Computed values

Task: estimate the PBE0 result for a complex of a Si-site vacancy and F at the O position (V_Si–F_O) in zircon (ZrSiO4) (remark: F_O–v_Si(+1) can rearrange into a lower defect; the host may rearrange around F_O–v_Si(+1); F_O–v_Si can rearrange into a lower defect).
Answer: E(+/0) - E_VBM 2.21 eV

Task: estimate the r2SCAN with HSE06 band edges result for Mo on As's site in NaW2O5(AsO4) (P212121) (remark: further charges may be stable).
Answer: E(+/0) - E_VBM 3.20 eV and donor ionization energy (+/0) 0.02 eV

Q: What does r2SCAN with HSE06 band edges give for P at the S position (P_S) in ullmannite-type IrBiS?
A: The acceptor ionization energy (0/−) is 0.01 eV and the E_CBM - E(0/−) is 1.39 eV.

Q: What does r2SCAN with HSE06 band edges give for Cu-site Ho in NbCuO3 (P21/c, no. 14) (remark: further charges may be stable; 4f levels left out)?
A: The E(2+/+) - E_VBM is 1.78 eV, the E_CBM - E(2+/+) is 0.04 eV and the donor ionization energy (+/0) is 0.01 eV.

Task: estimate the r2SCAN with HSE06 band edges result for interstitial H in Be5Te3Se2 (I-4m2).
Answer: E(+/−) - E_VBM 0.87 eV and E_CBM - E(+/−) 1.78 eV

Task: estimate the r2SCAN+rVV10 with HSE06 band edges result for Sn at the Sb position (Sn_Sb) in LaSb3Te6 (P2_1/m) (atomic position 2e: 0.61, 0.25, 0.14).
Answer: acceptor ionization energy (0/−) 0.01 eV and E_CBM - E(0/−) 0.83 eV

Q: What does r2SCAN with HSE06 band edges give for Al at the Zn position (Al_Zn) in Zn2SeS (P-4m2)?
A: The E(+/0) - E_VBM is 2.73 eV and the donor ionization energy (+/0) is 0.03 eV.

Q: What does DD-RSH-CAM give for a Se-site vacancy (V_Se) in Sn2InBi3Se8 (C2/m) (4i position, fractional coordinates 0.12, 0, 0.46) (remark: further charges may be stable)?
A: The E(2+/+) - E_VBM is 0.60 eV, the E_CBM - E(2+/+) is 0.00 eV, the E(+/0) - E_VBM is 0.60 eV and the donor ionization energy (+/0) is 0.00 eV.

Q: What does r2SCAN+rVV10 with HSE06 band edges give for a Sn-site vacancy (V_Sn) in SnLi2Se3 (Cc)?
A: The E(2+/+) - E_VBM is 0.46 eV, the E_CBM - E(2+/+) is 1.75 eV, the E(+/0) - E_VBM is 0.92 eV, the donor ionization energy (+/0) is 1.29 eV, the E(0/2−) - E_VBM is 1.47 eV and the E_CBM - E(0/2−) is 0.73 eV.

Task: estimate the DD-RSH-CAM result for Cl at the O position (Cl_O) in BaPdS2O8 (C2/m) (4i position, fractional coordinates 0.36, 0, 0.03).
Answer: E(+/−) - E_VBM 4.36 eV and E_CBM - E(+/−) 2.34 eV

Q: What does HSE06 hybrid DFT give for F at the S position (F_S) in alpha-Tb2S3 (4c lattice site at (0.27, 0.25, 0.2) in reduced coordinates) (remark: 4f levels left out)?
A: The E(+/0) - E_VBM is 1.30 eV and the donor ionization energy (+/0) is 0.02 eV.

Q: What does HSE06 hybrid DFT give for a native O interstitial (O_i) in monoclinic TaRbO3?
A: The E(2+/+) - E_VBM is 0.58 eV, the E_CBM - E(2+/+) is 4.55 eV, the E(+/0) - E_VBM is 1.18 eV, the donor ionization energy (+/0) is 3.95 eV, the E(0/2−) - E_VBM is 2.94 eV and the E_CBM - E(0/2−) is 2.19 eV.

Task: estimate the HSE06 hybrid DFT result for Li at the Be position (Li_Be) in BeZnTe2 (Pmn2_1).
Answer: acceptor ionization energy (0/−) 0.06 eV and E_CBM - E(0/−) 2.56 eV

Q: What does r2SCAN meta-GGA give for In on Hf's site in HfO2 (Pca21)?
A: The acceptor ionization energy (0/−) is 0.03 eV.

Task: estimate the r2SCAN with HSE06 band edges result for C on N's site in Ba2ZnN2 (I4/mmm).
Answer: E(+/0) - E_VBM 0.52 eV, donor ionization energy (+/0) 0.76 eV, acceptor ionization energy (0/−) 0.93 eV and E_CBM - E(0/−) 0.35 eV

Q: What does r2SCAN with HSE06 band edges give for an interstitial H atom (H_i) in ZnYPO (R-3m)?
A: The E(+/−) - E_VBM is 0.23 eV and the E_CBM - E(+/−) is 1.81 eV.

Q: What does HSE06 hybrid DFT give for a native Mg interstitial (Mg_i) in MgCN2 (P6_3/mmc)?
A: The E(2+/+) - E_VBM is 2.13 eV and the E_CBM - E(2+/+) is 2.84 eV.

Q: What does HSE06 hybrid DFT give for Si on C's site in Mg2C3 (C2/m) (site 2a at 0 0 0)?
A: The acceptor ionization energy (0/−) is 1.62 eV, the E_CBM - E(0/−) is 0.68 eV, the E(−/2−) - E_VBM is 1.90 eV and the E_CBM - E(−/2−) is 0.40 eV.

Q: What does HSE06 hybrid DFT give for an interstitial H atom (H_i) in Al2Cu2Te3S (C2)?
A: The E(+/−) - E_VBM is 0.49 eV and the E_CBM - E(+/−) is 1.57 eV.

Q: What does r2SCAN with HSE06 band edges give for interstitial O in NaPr(SeO4)2 (P-1) (remark: 4f levels left out)?
A: The E(2+/+) - E_VBM is 0.44 eV, the E_CBM - E(2+/+) is 5.34 eV, the E(+/0) - E_VBM is 2.26 eV, the donor ionization energy (+/0) is 3.52 eV, the acceptor ionization energy (0/−) is 2.55 eV and the E_CBM - E(0/−) is 3.23 eV.

Task: estimate the HSE06 hybrid DFT result for N on O's site in BiNbO4 (P-1) (site 2i at 0.42 0.45 0.23).
Answer: E(3+/2+) - E_VBM 0.62 eV and E_CBM - E(3+/2+) 3.22 eV

Q: What does r2SCAN with HSE06 band edges give for a native O interstitial (O_i) in V2Bi4O11 (P-1) (remark: further charges may be stable)?
A: The E(2+/+) - E_VBM is 0.95 eV, the E_CBM - E(2+/+) is 2.35 eV, the E(+/2−) - E_VBM is 0.97 eV and the E_CBM - E(+/2−) is 2.33 eV.

Task: estimate the HSE06 hybrid DFT result for I on Se's site in Mg2P2Se6 (R-3).
Answer: E(+/0) - E_VBM 1.61 eV, donor ionization energy (+/0) 1.39 eV, acceptor ionization energy (0/−) 1.92 eV and E_CBM - E(0/−) 1.09 eV

Task: estimate the HSE06 hybrid DFT result for an I-site vacancy (V_I) in Na2B12I12 (P-1) (2i position, fractional coordinates 0.33, 0.49, 0.24).
Answer: E(+/0) - E_VBM 0.41 eV and donor ionization energy (+/0) 2.30 eV